Computed values

GaAs, nearest-neighbor Vac_As–H_i pair, net spin 1 μB at charge +1 and 0 μB at charge 0; DD-r2SCAN (remark: one charge is never the lowest (negative U); one vibration describes it poorly; from an extrapolated curve; such values missed their lab check); Huang Rhys factor (charge +1, from the geometry of charge 0): 70
the reaction N2H4* → 2 NH2* on Mo(321) precovered with 6.3 Br per nm², 1.11 nm² cell; harmonic transition-state theory on RPBE//rev-vdW-DF2 (remark: any barrier to entering the layer is left out); log10 of the reaction probability per collision from the gas (300 °C, if the layer doesn't block it): -5.4
amorphous In-Ga-O with In:Ga = 1:5, Ga atom (with a share of the trapped electrons; neighbours O at 1.86, 1.93 and 1.98 Å; nearest metal Ga at 2.44 Å; 1.39 Å from the defect) at an O vacancy with one H 3.0 Å away (charge -1; as H on metal; the missing O was bonded to 3 Ga; the metals nearest to the vacant site are Ga at 1.4 Å, Ga at 1.7 Å, Ga at 2.2 Å, Ga at 3.5 Å and Ga at 3.5 Å); r2SCAN ΔSCF (remark: not checked against measurements; a learned potential made the glass; metals trap two of the electrons, and in HSE06 such forms are almost never as stable as charge +1; includes a lasting rearrangement of the glass; without the cell's charged background, about 0.2 eV higher per unit of positive charge); core-level Ga 2p binding-energy shift (relative to its element's mean in the defect-free film): -0.38 eV
bond-breaking step Ir(CH2CHCH2)3* → Ir(CH2CHCH2)2(CH2CHCH)* + hydrogen adatom on iridium (111) with a preadsorbed CH2CHCH2 density of 3.1 nm⁻², 1.61 nm² cell; rev-vdW-DF2 (remark: this method missed its lab check on clean surfaces' barriers; the barrier may be far too high, as the path may not begin at the reactant's lowest pose); activation barrier from the adsorbed reactant: 0.55 eV
orthorhombic NiSi (#62), randomly distributed C interstitials, 3.1 per 100 lattice sites, begun on the site that a learned potential chose; r2SCAN on PBEsol geometries (remark: the interstitials may not be on their most stable site; many defects may have changed form on relaxing); change in energy per interstitial (if begun instead on the site that a DFT search chose): -0.12 eV
amorphous 3:2:1 indium-gallium-zinc oxide, In atom (bonded to 6 O; 2.60 Å from the defect) at interstitial H (charge -1; as a hydroxyl; nearest metals In at 2.6 Å, Zn at 2.6 Å, In at 2.7 Å, Ga at 2.8 Å and Ga at 3.0 Å); HSE06 on r2SCAN geometries (remark: such values missed their lab check, which had only other elements; a learned potential made the glass; it may ionize in a larger cell; metals trap two of the electrons, and in HSE06 such forms are almost never as stable as charge +1); quadrupole coupling C_Q of ¹¹⁵In: 204 MHz
organosilicate glass (SiCOH) with one methyl group to three Si (modelled as Si30C10O55H30), reaction Si-CH3 + CH3OH → Si-OCH3 + CH4 of one molecule with one Si-CH3 bond, at one 1.83 Å bond picked for a low product, with the attacked Si bonded to 3 O and 1 C, and the leaving C to 3 H and 1 Si at angles of 110°, 111° and 112° to the bond, at the transition state; r2SCAN+rVV10 (remark: the glass is a bond-switching model); imaginary wavenumber with the rest of the glass held still: 1102 cm-1; distance from the attacked Si to the leaving C: 2.08 Å; distance from the attacked Si to the molecule's O: 1.78 Å; distance from the molecule's O to the transferred H: 1.19 Å; distance from the leaving C to the transferred H: 1.37 Å
baddeleyite-type HfO2, Os_Hf defect, charge -3, spin 1/2, about C1 symmetry, nucleus: O with 2 Hf at 2.02 to 2.13 Å and 1 Os at 2.09 Å, 2.09 Å from the atom with the most spin; r2SCAN on HSE06 geometries (remark: this charge is never the stable one; in a test radical the isotropic part was over 25% off the all-electron value); isotropic ¹⁷O hyperfine coupling a: 0.68 MHz; axial ¹⁷O hyperfine coupling b (A∥ = a + 2b): -1.15 MHz
SiO2 on pseudomorphic Si0.5Ge0.5(001) with the in-plane lattice constant of Si, Si dangling bond (backed by two Si and one Ge, a model of the Pb1 centre) near the interface, 1.0 Å into the Si0.5Ge0.5 from interface 1, total charge 0, reaction: Si• + NH3 → Si-NH2 + H; HISS (remark: one path at one site in one model; the bonds that change differ from those named; the released atom ends up bonded, not free; not checked against measurements); energy of the initial state relative to the neutral dangling bond alone and NH3 in the gas: 0.12 eV; energy of the transition state relative to the neutral dangling bond alone and NH3 in the gas: 2.00 eV
dissociation of adsorbed CH3CH(CH3)OH into CH3C(CH3)OH* and H* on Ru(0001) carrying 0.6 p-cymene per nm², 1.59 nm² cell, cymene: p-cymene; harmonic transition-state theory on optB88-vdW//rev-vdW-DF2 (remark: the same calculation in rev-vdW-DF2 missed its lab check on clean surfaces' barriers; any barrier to entering the layer is left out; may be too fast, as any rise to the separated fragments isn't counted); log10 of the reaction probability per collision from the gas (300 °C, if the layer doesn't block it): -3.5
HfO2:Sr,Ta (3.12 and 6.25 cat%, respectively) in the monoclinic P21/c phase, stress-free, one quasi-random Hf29Ta2SrO64 cell; r²SCAN (remark: not checked against measurements); shortest edge of the pseudocubic cell: 5.122 Å; middle edge of the pseudocubic cell: 5.192 Å; longest edge of the pseudocubic cell: 5.298 Å
reaction Si2H6* → 2 SiH3* on Si-terminated tetragonal WSi2(112) precovered with 9.6 CO per nm², 1.24 nm² cell; harmonic transition-state theory on optB88-vdW//rev-vdW-DF2 (remark: the same calculation in rev-vdW-DF2 missed its lab check on clean surfaces' barriers; the layer has a lower arrangement that the search missed; the saddle has no imaginary mode on a rigid slab; the surface itself rearranges; counts from the reactant's rearranged layer; the top may be too high, as its layer is in a higher form than the reactant's; the search may have missed a lower arrangement of the layer; may include a further rebuilding of the surface; the layer is metastable; DFT didn't follow the whole path); log10 of the reaction probability per collision from the gas (300 °C, if the layer doesn't block it): -15.1
elementary step SiH4(ads) + F(ads) → SiH3(ads) + HF(ads) on Si-terminated ZrSi2(021) with axes c < a < b; rev-vdW-DF2 (remark: this method missed its lab check; only an estimate, as no saddle converged); activation barrier from the separately adsorbed reactants: 0.95 eV
reaction IrCl(CO)3* → IrCl(CO)2* + CO* on Si-terminated IrSi(011) (axes b < a < c) precovered with 7.6 Si per nm², 1.57 nm² cell; r2SCAN+rVV10//rev-vdW-DF2 (remark: the same calculation in rev-vdW-DF2 missed its lab check on clean surfaces' barriers; only an estimate, as no saddle converged); energy of the transition state relative to the gas-phase reactant: -2.63 eV; energy of the transition state less that on the clean surface, both relative to the gas: 0.79 eV
amorphous InGaZnO4 (cooled at 270 K/ps), In atom (with a share of the trapped electrons; neighbours O at 2.11, 2.11 and 2.19 Å; nearest metal Ga at 2.62 Å; 1.33 Å from the defect) at an O vacancy with one H 2.7 Å away (charge -1; as H on metal; the missing O was bonded to 1 In, 1 Ga and 1 Zn; the metals nearest to the vacant site are In at 1.3 Å, Ga at 1.6 Å, Zn at 2.7 Å, In at 3.1 Å and Ga at 3.4 Å); r²SCAN (remark: not checked against measurements; a learned potential made the glass; metals trap two of the electrons, and in HSE06 such forms are almost never as stable as charge +1; without the cell's charged background, about 0.2 eV higher per unit of positive charge; with the core hole its sign may differ); initial-state In 1s binding-energy shift (relative to its element's mean in the defect-free film): 0.35 eV; initial-state In 1s binding-energy shift (relative to the same atom without the defect): 0.60 eV
free-standing (001) slab of monoclinic (P21/c) HfO2 with 6 cation layers, 2×1 cell, bare, doped with 1 Ce for Hf per 53 Å² cell, dopants in the outermost cation layer; r2SCAN+rVV10 (remark: not checked against measurements); mean change on doping in the bond vectors of cation layer 1 (counted from the face near the dopants): 0.17 Å; mean change on doping in the bond vectors of cation layer 2 (counted from the face near the dopants): 0.05 Å; mean change on doping in the bond vectors of cation layer 3 (counted from the face near the dopants): 0.02 Å; mean change on doping in the bond vectors of cation layer 4 (counted from the face near the dopants): 0.01 Å; mean change on doping in the bond vectors of cation layer 5 (counted from the face near the dopants): 0.01 Å; mean change on doping in the bond vectors of cation layer 6 (counted from the face near the dopants): 0.01 Å
reaction AlH(Cp)* → Al(Cp)* + H* on Al/Ru-terminated RuAl(110); RPBE//rev-vdW-DF2 (remark: this method puts whole depositions too far uphill; an adsorbate's ring lies on the surface, and has nearly left its metal); reaction energy (each species adsorbed separately): 0.11 eV
tetragonal CuAu (#123), brittle cleavage parallel to the (110) crystallographic plane, L10 structure; r²SCAN (remark: this method missed its lab check; leaves out plastic flow and lattice trapping); Griffith mode-I fracture toughness (lowest over the crack front's directions): 0.425 MPa m^0.5; Griffith mode-I fracture toughness (highest over the crack front's directions): 0.514 MPa m^0.5
diffusion of the O self-interstitial along the Σ13 (510)[001] symmetric tilt grain boundary in rock-salt MgO, charge 0; HSE (remark: the same calculation in r2SCAN missed its lab check; not relaxed in its magnetic state); segregation energy from the same defect in bulk MgO (negative if bound): -2.13 eV
Co(Me-amd)2 adsorbed on Co/Si-terminated CoSi(100) precovered with 10.2 H per nm², 1.56 nm² cell, Me-amd: N,N'-dimethylacetamidinate; r2SCAN+rVV10//rev-vdW-DF2 (remark: the same calculation in rev-vdW-DF2 missed its lab check on clean surfaces; the energy of spin polarization is rev-vdW-DF2's; the slab's lower magnetic state isn't used; may be bound too weakly, as this method favours another spin); adsorption energy (negative if bound): -3.24 eV; change in adsorption energy from the clean surface (positive if weaker): 1.73 eV
otherwise clean Si0.5Ge0.5(001)-2×1, strained to the lattice of Si (−2.0%), reaction Ge2H5* → GeH2* + GeH3* (decomposition of an adsorbed fragment; the group's GeH3 moves to a surface Si atom that is three or more bonds from its site, and its Ge atom bonds to a surface Ge atom that is two bonds from its site) at the two atoms of one dimer (Si-Ge2H5 and Si-H), 2.36 nm² cell; r2SCAN+rVV10 (remark: not checked against measurements; a bare dimer is flat rather than buckled in some state; a state with two lone dangling bonds may have a lower, spin-polarized form; its electronic state is in doubt; one random arrangement of the alloy; other bonds change too; the surface rearranged as it relaxed); reaction energy: -0.07 eV
amorphous In-Zn-O with In:Zn = 2:1, In atom (with a share of the trapped electrons; neighbours O at 2.15, 2.17, 2.35 and 2.47 Å; nearest metal Zn at 2.82 Å; 6.72 Å from the defect) at interstitial H (charge -1; as a hydroxyl; nearest metals Zn at 2.5 Å, In at 2.5 Å, Zn at 2.5 Å, In at 2.9 Å and Zn at 3.1 Å); LAK on r2SCAN geometries (remark: such values missed their lab check, which had only other elements; a learned potential made the glass; it may ionize in a larger cell; metals trap two of the electrons, and in HSE06 such forms are almost never as stable as charge +1); quadrupole coupling C_Q of ¹¹⁵In: -318 MHz; field-gradient asymmetry η: 0.56
beta-Ga2O3, Pt_Ga defect, charge +1, on the Ga site with 6 O at 1.94 to 2.07 Å, atom: O with 2 Ga at 1.86 to 1.97 Å and 1 Pt at 2.01 Å, 2.0 Å from the defect; PBEsol ΔSCF on r2SCAN geometries (remark: such values missed their lab check); core-level O 1s binding-energy shift (relative to the same site in the perfect crystal): 0.79 eV; core-level O 1s binding-energy shift (relative to the mean over O's sites in the perfect crystal): 0.57 eV
clean wurtzite ZnO(10-10) slab, ordered monolayer of the carboxylic acid C7H5F9O2 (R-COOH → RCOO* + H*, R = 1H,1H,2H,2H-perfluorohexyl, H* on a surface anion); rev-vdW-DF2 (remark: not checked against measurements; a small difference, which magnifies errors); reaction energy per added molecule (on going from 1.99 to 2.39 per nm², negative if favourable): -2.1 eV; reaction energy per added molecule (on going from 2.39 to 2.98 per nm², negative if favourable): -3.0 eV